Computed values

| crystal | case | method | Q$_{Bader}$ of Hf (ground state) [e] | final-state Bader charge of Hf, including the core-hole charge [e] | range of initial-state Hf 4f7/2 core-level shifts among like atoms (max − min) [eV] |
|---|---|---|---|---|---|
| hydroxylated monoclinic HfO2(-111), with 2.3 terminal OH and 2.3 bridging OH per nm² | surface Hf atom (bonded to 6 O, and to O of the adsorbate; 1.5 Å below the adsorbate-free surface's top heavy atom; one of 2 alike) beside intact adsorbed Hf(OtBu)4, coverage 0.57 per nm² | r2SCAN on r2SCAN+rVV10 geometries | 2.67 | 2.82 | 0.25 |